DFT results

Sr2STe [R3m] by DFT (r2SCAN) => mean atomic volume 32.7 A^3/atom
AlB2P3 [P3m1] by DFT (r2SCAN) => mean atomic volume 14.4 A^3/atom
CaPdSb2O6 [R3], on the lattice of CaPdBi2O6 by DFT (PBEsol) => calculated lowest direct bandgap 0.922 eV
Nb2Ti3Ir [R-3m] by SevenNet-0 (machine-learned potential) => E_f -0.30 eV atom⁻¹
Li3BiSe3S [Cm] by PET-MAD-S 1.6 (machine-learned potential) (remark: without LO-TO splitting) => highest Γ-point phonon frequency 392 cm^-1
NbIrSi2 [Pmc21] by PET-OMat-S (machine-learned potential) => Hill-averaged shear modulus GH 57.30 GPa, VRH-averaged elastic modulus E 156.3 GPa, Voigt-Reuss-Hill Poisson ratio ν_VRH 0.364, polycrystalline P-wave velocity 5.294 km/s, polycrystalline shear wave velocity 2.446 km/s, θD^el 334.2 K
Nb2Pt3 [Immm] by mBEEF => density of electronic states g(E) within roughly 0.2 eV on either side of the Fermi level 0.533 states/eV per atom
Hg2SnSiBi4 [I-4] by DFT-LDA => calculated energy gap 0.00 eV
RbMgCl3 [Pm-3m], +1% biaxial strain in the (110) plane by DD-r2SCANH => calculated energy gap 7.83 eV
AuMg3Zn2 [Amm2] by optB86b-vdW => calculated energy gap 0.00 eV
CaSiN2 [I-42d] by DFT-LDA => calculated energy gap 3.97 eV [measured: CaSiN2 (orthorhombic, Pbca): optical gap = 4.16 eV (powder, diffuse reflection spectrum)]
HfRe3S6Te2 [P3m1] by HSE06+D3(BJ) => E_f -0.55 eV atom⁻¹